[MACE-MPA-0 (machine-learned potential)] 4H-Ge (P63/mmc), Cd substituting for Ge (site 2 of 2), 1 in 72: energy of substitution = 0.8 eV
[PET-OMat-S (machine-learned potential)] Co2Al5 (P63/mmc), Ga substituting for Al (next to 10 Al and 3 Co), 1 in 20: energy of substitution = 0.3 eV
[DFT-PBEsol] Y2NbIr4Si3 (P-4m2), Ga substituting for Si (5-fold site), 1 in 12: energy of substitution = 1.1 eV
[PET-OMat-S (machine-learned potential)] chalcopyrite CuInTe2, copper-site cobalt (CoCu), 1 in 8: energy of substitution = 0.8 eV
[DFT-PBEsol] Fe5Si (P4/mmm), As substituting for Si, 1 in 4: energy of substitution = 1.3 eV
[r²SCAN+SOC] Ta4W3Ir (Pmmm), tantalum-site titanium (TiTa) (next to 2 Ir and 6 W), 1 in 16 (remark: doubtful: it includes the strain energy of another functional's geometry): energy of substitution = 0.0 eV
[SG4] Sr2AgGa (P21/m), strontium-site sodium (NaSr) (next to 4 Ag and 3 Ga), 1 in 16 (remark: doubtful: it includes the strain energy of another functional's geometry): energy of substitution = 0.7 eV
[DFT-HSE06] MgCd6ZnSe8 (P-42m), selenium-site tellurium (TeSe) (next to 3 Cd and 1 Mg), 1 in 16: energy of substitution = 0.6 eV
[DFT-PBEsol] Cu3SbS4 (Pmn21), copper-site indium (InCu) (site 2 of 2), 1 in 12: energy of substitution = -0.3 eV
[DFT (LDA)] TaMnB4 (P6/mmm), manganese-site copper (CuMn), 1 in 8 (remark: doubtful: it includes the strain energy of another functional's geometry): energy of substitution = 2.0 eV
[BEEF-vdW] PtNiCu2 (I4/mmm), nickel-site rhodium (RhNi), 1 in 8 (remark: doubtful: it includes the strain energy of another functional's geometry): energy of substitution = 0.3 eV
[DFT-HSE06] CsCl-type RuAl, ruthenium-site rhenium (ReRu), 1 in 16: energy of substitution = 1.4 eV
[MS-B86bl] Sc5O2 (P-1), Mo substituting for Sc (site 3 of 3), 1 in 20 (remark: doubtful: it includes the strain energy of another functional's geometry): energy of substitution = 1.7 eV
[PET-OMat-S (machine-learned potential)] Mg2NiBr6 (C2/m), bromine-site tellurium (TeBr) (next to 2 Mg and 1 Ni), 1 in 18 (remark: doubtful: it includes the strain energy of another functional's geometry): energy of substitution = 2.3 eV
[MACE-MPA-0 (machine-learned potential)] Ba2LaTaO6 (R-3), barium-site hafnium (HfBa), 1 in 8: energy of substitution = 1.5 eV
[DFT-PBEsol] LiCuAl2Se4 (I-42m), aluminum-site gallium (GaAl), 1 in 8: energy of substitution = 0.6 eV
[MACE-MPA-0+D3(BJ) (machine-learned potential)] Rb4In2S5 (P-1), indium-site mercury (HgIn) (site 2 of 2), 1 in 8: energy of substitution = 1.5 eV
[SCAN+rVV10] LaMnAl3 (R-3m), manganese-site cobalt (CoMn), 1 in 7 (remark: doubtful: it includes the strain energy of another functional's geometry): energy of substitution = -0.9 eV
[BEEF-vdW] Nb2AlC MAX phase (P63/mmc), Cd substituting for Al, 1 in 8 (remark: doubtful: it includes the strain energy of another functional's geometry): energy of substitution = 1.2 eV
[DFT-PBEsol] L12 Pt3Sn (Pm-3m), Li substituting for Sn, 1 in 8: energy of substitution = -0.1 eV
[BEEF-vdW] ZrTiMoCu (F-43m), titanium-site magnesium (MgTi), 1 in 8 (remark: doubtful: it includes the strain energy of another functional's geometry): energy of substitution = 0.9 eV
[DFT-PBEsol] ordered CdSe0.75Te0.25 (Amm2), tellurium-site antimony (SbTe), 1 in 4: energy of substitution = 1.6 eV
[r²SCAN+rVV10] CoNi7Si2Ge2 (Pm), Fe substituting for Ni (next to 1 Co, 1 Ge, 7 Ni and 4 Si), 1 in 14: energy of substitution = 1.0 eV
[r²SCAN+SOC] SnHgS2 (P-3m1), tin-site lead (PbSn), 1 in 9 (remark: doubtful: it includes the strain energy of another functional's geometry): energy of substitution = 1.4 eV